Calculated properties

With HSE06, we obtain for In2SnBr2I2 [C2/m] an E<sub>form</sub> of -0.68 eV per atom. With N12, we obtain for NiCuAl<sub>3</sub> [R3m] a near-Fermi-level density of states (DOS, window half-width ≈ 0.4 eV) of 0.363 states/eV per atom. Calculations on Sr<sub>2</sub>Ag<sub>2</sub>Ga [C2/c] with PBEsol yield an E<sub>form</sub> of -0.32 eV per atom. With PBEsol, we obtain for the (110) BaAgAlH<sub>6</sub> surface [F-43m] (5.4 Å thick) a CBM depth below vacuum of 2.87 eV. Calculations on AtCl3 [Cmc21] with SCAN+rVV10 yield a volume per atom of 30.3 A^3/atom. Calculations on Pb substituting for Ti in L12 TiAl3 [Pm-3m] (12.5% Pb) with r²SCAN+SOC yield a near-Fermi-level density of states (DOS, window half-width ≈ 0.4 eV) of 0.516 states/eV per atom. Calculations on a neutral Si-on-Sc antisite defect in ScMnRuSi<sub>2</sub> [I-4m2] (25-atom cell, μ<sub>i</sub> = μ<sub>i</sub>(pure element)) with HSE06 (remark: doubtful: it includes the strain energy of another functional's geometry) yield a formation energy E<sub>f</sub> of 4.70 eV. Calculations on Sn2Ge8S2TeSe7 [Pm] with PBEsol yield an E<sub>form</sub> of -0.27 eV per atom. With PBEsol, we obtain for La6Pd3PtGe4 [C2] a near-Fermi-level density of states (DOS, window half-width ≈ 0.4 eV) of 0.865 states/eV per atom and a ΔH<sub>mix</sub> relative to La<sub>3</sub>Pd<sub>2</sub>Ge<sub>2</sub> (Immm) and La<sub>3</sub>Pt<sub>2</sub>Ge<sub>2</sub> (Immm) of 0.617 meV atom⁻¹. Calculations on the (110) Ca<sub>2</sub>Sn<sub>2</sub>AsP surface [P4mm] (8.9 Å thick) with WC (remark: doubtful: it includes the strain energy of another functional's geometry) yield a γ<sub>surf</sub> of 0.52 J/m². Calculations on the neutral Rh self-interstitial in LaRh<sub>2</sub>CoGa<sub>4</sub> [R-3m] (cell size N<sub>atoms</sub> = 32) with PBEsol yield a near-Fermi-level density of states (DOS, window half-width ≈ 0.4 eV) of 0.519 states/eV per atom. With r²SCAN, we obtain for Ge substituting for In (next to 2 As, 1 P and 1 Sb) in In8PAs6Sb [Fmm2] (1 in 16) an a of 8.726 angstrom, a cell parameter along the b axis of 17.29 angstrom, a c-axis lattice parameter of 12.21 angstrom, an average of the 4 shortest interatomic distances from the doping site of 2.538 angstrom and a volumetric strain based on volume per atom of -0.332 %.